formula	symmetry	system	functional	remark	result
the reaction H2* + Cl* → HCl* + H* on Si-terminated tetragonal WSi2(112)	-	-	optB88-vdW//rev-vdW-DF2	not checked against measurements	reaction energy (each species adsorbed separately) 0.79 eV
amorphous InGaZnO4 (cooled at 270 K/ps)	-	O atom (bonded to 2 In and 1 Ga; 2.86 Å from the defect) at interstitial H (charge -1; as H on metal; nearest metals Ga at 1.7 Å, In at 2.0 Å, In at 2.7 Å, Ga at 3.1 Å and Ga at 3.1 Å)	r²SCAN	not checked against measurements; a learned potential made the glass; usually not the lowest form at this charge; without the cell's charged background, about 0.2 eV higher per unit of positive charge; with the core hole its sign may differ	initial-state O 1s binding-energy shift (relative to its element's mean in the defect-free film) -0.69 eV; initial-state O 1s binding-energy shift (relative to the same atom without the defect) -0.34 eV
H/Si(111) at a coverage of one H on each first-layer Si	-	reaction Si-H* + ZrCl4 → Si-ZrCl3* + HCl (ligand exchange on a hydrogen-ended surface), lateral cell size 1.15 nm²	transition-state theory on HSE06-D3(BJ)//r2SCAN+rVV10 with a ωB97M-V cluster correction	not checked against measurements	log10 of the rate constant of crossing the barrier in s⁻¹ (from the adsorbed state, 300 °C) -5.9; log10 of the rate constant of crossing the barrier in s⁻¹ (from the adsorbed state, 400 °C) -3.1
elemental ruthenium	-	Cu–vacancy pair, lowest-energy state along the hop path	r²SCAN	the same calculation in PBEsol missed its lab check	lowest principal value of the elastic dipole (positive if it expands the crystal) -12.4 eV; middle principal value of the elastic dipole (positive if it expands the crystal) -11.0 eV; highest principal value of the elastic dipole (positive if it expands the crystal) -8.6 eV
a-SiO2 with an OH site density of 4.1 sites/nm²	-	reaction O-H* + Ru(EtCp)(dmpd) → O-Ru(EtCp)* + Hdmpd (Ru(EtCp)(dmpd) = (2,4-dimethylpentadienyl)(ethylcyclopentadienyl)ruthenium) at a full inhibitor layer of (dimethylamino)trimethylsilane (bound by SiMe3(NMe2) + H* → SiC3H9* + C2H7N; 2.8 per nm²), less one molecule per cell,, slab cell with a surface area of 1.45 nm²	optB88-vdW//r2SCAN+rVV10	not checked against measurements; one patch of a glass that a learned potential made; the slab has a lower form	reaction energy (from the separated reactants to the adsorbed products) -0.28 eV; reaction energy (from the separated reactants to the separated products) 1.09 eV
zinc-blende aluminum monophosphide	-	substitutional C impurity at the P site, charge -1, defect conc. 1E20 cm-3, w/o free-carrier scattering	PBEsol (partly with r2SCAN force constants) + T-matrix and Boltzmann transport	the same calculation in r2SCAN missed its lab check on dopants that give free carriers; the defect's scattering is probably a little low	mean phonon-defect scattering rate (1 THz) 0.049 ns⁻¹; mean phonon-defect scattering rate (1.5 THz) 0.32 ns⁻¹; mean phonon-defect scattering rate (2 THz) 1.4 ns⁻¹; mean phonon-defect scattering rate (3 THz) 14 ns⁻¹; mean phonon-defect scattering rate (4 THz) 63 ns⁻¹; mean phonon-defect scattering rate (6 THz) 180 ns⁻¹
trimolybdenum silicide	Pm-3n, cubic	bound O–vacancy pair, with the vacancy on the Si site,, O coordinated to 4 Mo, one Mo atom shifted from its own site onto the Si sublattice, vacancy formation energy included, O referenced to O2 gas and removed Si to elemental Si	r2SCAN+rVV10 on rescaled r2SCAN geometries	not checked against measurements	solution energy (without zero-point energy) 2.12 eV; solution energy (with zero-point energy from r2SCAN) 2.16 eV
Al2O3 (amorphous, 7.2 surface OH per nm²)	-	C atom (in CH3; bonded to 3 H, and to Al of the surface) of reacted InMe3 (split into C2H6In (on O) and CH3 (on Al)), 0.90 nm⁻² coverage	PBEsol ΔSCF on r2SCAN+rVV10 geometries	not checked against measurements; one small patch, and a learned potential made the glass; the surface is metastable, as it has a lower form; other products may be lower	core-level C 1s binding-energy shift (relative to C bonded to 3 H and In in gaseous InMe3) -1.54 eV
Br⁻ + MoBr⁺ ion-pair channel of gas-phase MoBr2 under electron impact	-	-	ωB97M-V//ωB97X-D3(BJ)	not checked against measurements	thermochemical threshold energy at 0 K 7.94 eV
WOBr* on W(110)	-	-	detailed balance with unit sticking on RPBE//rev-vdW-DF2	the same calculation in rev-vdW-DF2 missed its lab check on binding energies	log10 of the desorption rate constant in s⁻¹ (200 °C) -37.9; log10 of the desorption rate constant in s⁻¹ (300 °C) -28.0; log10 of the desorption rate constant in s⁻¹ (400 °C) -21.1
β-Si3N4(0001) with 6.0 OH and 6.0 NH per nm²	-	tetrakis(dimethylamido)hafnium adsorbed on a full inhibitor layer of (dimethylamino)trimethylsilane (bound by SiMe3(NMe2) + H* → SiC3H9* + C2H7N; 2.0 per nm²), less one molecule per cell,, 1.50 nm² cell	optB88-vdW//r2SCAN+rVV10	not checked against measurements; the slab has a lower form	molecular adsorption energy (negative if bound) -1.57 eV
planar-constrained hexagonal h-AlN with 16.7% of the cations replaced by Cr	-	relaxed lattice parameters and positions (zero stress), one Al40Cr8N48 SQS, no configurational averaging	LDA	not checked against measurements; an electronic state is unsure	lattice constant a 3.299 Å; lattice constant c 4.073 Å
baddeleyite-type hafnium(IV) oxide	-	substitutional Bi impurity at the Hf site, net spin moment: 0 μB for charge +1, 1 μB for charge 0	DD-r2SCAN	one charge is never the lowest (negative U); the host also self-traps holes; such barriers missed their lab check, and real ones can be far lower	classical capture barrier from the configuration-coordinate curves (hole capture at charge 0) 0.62 eV; Marcus capture barrier (hole capture at charge 0) 0.43 eV
gas-phase ion-pair formation e⁻ + TiMeCl → TiCl⁺ + CH3⁻ + e⁻	-	-	PBE0-D3(BJ)//ωB97X-D3(BJ)	not checked against measurements	thermochemical threshold energy at 0 K 9.78 eV
gas-phase ion-pair formation e⁻ + Hf(NMe2) → Hf⁺ + NMe2⁻ + e⁻	-	-	r2SCAN-D4//ωB97X-D3(BJ)	not checked against measurements; an atom's spin-orbit lowering may be too small	thermochemical threshold energy at 0 K 9.99 eV
the gas-phase dissociation Ti(CF3)(OMe)3 → Ti(OMe)3 + CF3	-	-	B2GP-PLYP-D3(BJ)//ωB97X-D3(BJ)	not checked against measurements	bond dissociation energy at 0 K 2.70 eV
transition state of the gas-phase protolysis Ir(MeCp)(chd) + N2H4 → Ir(NH2NH)(chd) + MeCpH	-	singlet path; MeCpH: 1-methylcyclopentadiene, chd: 1,3-cyclohexadiene	ωB97X-D3(BJ)	-	Ir-C distance (breaking bond) 2.39 Å; Ir-C Mayer bond order (breaking bond) 0.83; H-N distance (breaking bond) 1.29 Å; H-N Mayer bond order (breaking bond) 0.38; Ir-N distance (forming bond) 2.09 Å; Ir-N Mayer bond order (forming bond) 0.94
bond cleavage in gaseous MgClBr⁻ yielding MgCl⁻ and a neutral Br atom	-	-	ωB97M-V//ωB97X-D3(BJ)	not checked against measurements	dissociation energy at 0 K 3.49 eV
gallium monoarsenide	F-43m, cubic	tellurium on the arsenic sublattice at the As-core 30° Shockley partial dislocation, Burgers vector 1/6⟨112⟩, line along ⟨110⟩, glide plane (111), core structure: glide set, with its core atoms paired along the line, one defect per 16.0 Å of line	r²SCAN	-	distance from Te to its nearest atom (at the core, charge -1) 2.58 Å; Löwdin charge of Te (at the core, charge -1) 0.15 e; distance of its best site from the core's centre (charge -1) 0.9 Å; excess Voronoi volume of its best site in the clean core (charge -1) 4.6 %
a 2-atom Ir cluster on bare TiN(100)	-	lowest form found, unreacted with the surface	GGA-PBEsol	the same calculation in r2SCAN+rVV10 missed its lab check	binding energy per atom against isolated adatoms (positive if bound) 0.58 eV; energy to detach one atom as an isolated adatom 1.17 eV; energy per atom relative to the bulk metal 2.49 eV; binding energy per atom against free atoms (positive if bound) 5.88 eV
single gas-phase pair of neutral S and Cu atoms	-	best candidate found for the electronic ground state	scalar-relativistic r2SCAN	-	highest occupied orbital energy (0.2 Å apart) -4.10 eV; highest occupied orbital energy (0.25 Å apart) -3.86 eV; highest occupied orbital energy (0.3 Å apart) -3.37 eV; highest occupied orbital energy (0.35 Å apart) -2.31 eV; highest occupied orbital energy (0.4 Å apart) -2.09 eV; highest occupied orbital energy (0.45 Å apart) -1.96 eV
In-Ga-Zn oxide (amorphous, 10:1:1 metal atomic ratio)	-	O atom (bonded to 3 In and 1 Ga; 3.06 Å from the defect) at an O vacancy (charge 0; the missing O was bonded to 2 In and 1 Ga; nearest metals Ga at 1.8 Å, In at 2.1 Å, In at 2.6 Å, In at 3.1 Å and In at 3.2 Å)	HSE06 on r2SCAN geometries	such values missed their lab check; a learned potential made the glass; it may ionize in a larger cell	quadrupole coupling C_Q of ¹⁷O 3.57 MHz
O(2×1)/Mo(110) with threefold-hollow adsorption at θ_O = 0.5	-	surface Mo atom (bonded to 2 O and 10 Mo, and to N of the adsorbate; 1.1 Å below the adsorbate-free surface's top heavy atom; one of 2 alike) beside reacted Ta(NMe2)5 (split into C8H24N4Ta (on Mo and O) and C2H6N (on Mo)), 0.89 nm⁻² coverage	PBEsol ΔSCF on r2SCAN+rVV10 geometries	its lab check passed, but had no case like this; other products may be lower	core-level Mo 3d5/2 binding energy (from the Fermi level, calibrated to one measured line) 228.27 eV; core-level Mo 3d5/2 binding-energy shift (relative to the substrate's own line) 0.37 eV
In-Ga-Zn oxide (amorphous, 2:1:1 metal atomic ratio)	-	O atom (neighbours Ga at 1.84 Å (which has 4 O), Zn at 2.01 Å (4 O), In at 2.10 Å (5 O); 2.46 Å from the defect) at an O vacancy (charge +2; the missing O was bonded to 2 In and 1 Zn; nearest metals In at 2.2 Å, Zn at 2.4 Å, In at 2.4 Å, In at 3.1 Å and Zn at 3.2 Å), broadened by 1 eV, energy scale aligned to the experimental peak of ZnO	r2SCAN with half a core hole	such values missed their lab check; a learned potential made the glass	onset of the O K-edge absorption (where the cross-section reaches 0.25 Mb) 531.46 eV; centroid of the O K-edge absorption (over 528 to 548 eV) 538.46 eV; peak energy of the O K-edge absorption (1st of 3 peaks) 535.1 eV; peak energy of the O K-edge absorption (2nd of 3 peaks) 539.9 eV; peak energy of the O K-edge absorption (3rd of 3 peaks) 543.2 eV
gaseous FeBr(CO)4	-	name: bromotetracarbonyliron	PBE0-D3(BJ)//ωB97X-D3(BJ)	not checked against measurements	vertical ionization energy 8.36 eV
P42/nmc-phase HfO2 whose cation sites are 6.25% Y and whose O sites are 1.56% vacant, the vacancies compensating the dopant	-	-1% biaxial strain relative to the polar phase's (001) plane, lowest-energy orientation for this phase, one Hf30Y2O63 SQS cell	r²SCAN	the same calculation in r2SCAN+rVV10 missed its lab check; the tetragonal cell is distorted, and is tetragonal only on average; functionals disagree widely	mean static permittivity (at fixed strain) 33.4; static permittivity normal to the film (at fixed strain, with its fourfold axis in the film's plane) 38.9; lowest principal static permittivity (at fixed strain) 20.3; middle principal static permittivity (at fixed strain) 33.1; highest principal static permittivity (at fixed strain) 46.8
Y-doped, O-deficient anatase TiO2 (2 Y_Ti + 1 V_O in 8 f.u.)	-	lowest in energy of the arrangements tried, cell shape and volume relaxed, space group P1, parent anatase cell axes with a ≤ b	GGA-PBEsol	the same calculation in r2SCAN+rVV10 missed its lab check; the anatase cell is probably only metastable; the anatase cell is partly reconstructed	soft-mode frequency along a 410 cm-1; soft-mode frequency along b 128 cm-1; soft-mode frequency along c 268 cm-1; soft-mode share of the ionic permittivity along a 0.12; soft-mode share of the ionic permittivity along b 0.17; soft-mode share of the ionic permittivity along c 0.12
ruthenium monosilicide	Pm-3m, cubic	Ru self-interstitial	r2SCAN + dilute-defect thermodynamics	not checked against measurements; a host atom left its site as it relaxed; may not be converged with the cell's size	effective formation energy at low temperature (stoichiometric crystal) 8.75 eV
reaction Al(CH3)(Cp)* → Al(Cp)* + CH3* on Al-terminated Al3Ta(110)	-	-	harmonic transition-state theory on optB88-vdW//rev-vdW-DF2	the same calculation in rev-vdW-DF2 missed its lab check on barriers	log10 of the forward rate constant in s⁻¹ (200 °C) 8.0; log10 of the forward rate constant in s⁻¹ (300 °C) 8.9; log10 of the forward rate constant in s⁻¹ (400 °C) 9.4; log10 of the backward rate constant in s⁻¹ (300 °C, per site at unit coverages) 9.4
parallel-stacked bilayer WS2 in AbA BcB registry	-	ε_xx = ε_yy = +4%, atomic planes listed from the bottom, A/B/C for anions and a/b/c for cations	HSE06 on r2SCAN+rVV10 geometries	not checked against measurements	splitting of the top two valence bands at K 65 meV; mean electrostatic potential at the upper layer's atoms minus the lower's -59.1 mV
single gas-phase pair of neutral Ca and Ag atoms	-	lowest-lying state found, unrestricted orbitals	scalar-relativistic r2SCAN	-	expectation value of S² (2 Å apart) 0.76; expectation value of S² (2.2 Å apart) 0.76; expectation value of S² (2.4 Å apart) 0.76
CrB-type calcium monosilicide	Cmcm, orthorhombic	c < a < b setting	PBEsol + Boltzmann transport with electron-phonon scattering	the same calculation in r2SCAN missed its lab check on Hall coefficients for a constant mean free path; so anisotropic that a polycrystal's value can lie far from the mean	ordinary weak-field Hall coefficient at 295 K (negative if electron-like) (field along a) -9.86 ×10⁻¹⁰ m³/C; ordinary weak-field Hall coefficient at 295 K (negative if electron-like) (field along b) 6.34 ×10⁻¹⁰ m³/C; ordinary weak-field Hall coefficient at 295 K (negative if electron-like) (field along c) 0.085 ×10⁻¹⁰ m³/C; ordinary weak-field Hall coefficient at 295 K (negative if electron-like) (averaged over directions) -1.14 ×10⁻¹⁰ m³/C; phonon-limited Hall mobility at 295 K (from the means over directions) 3.7 cm²/(V s)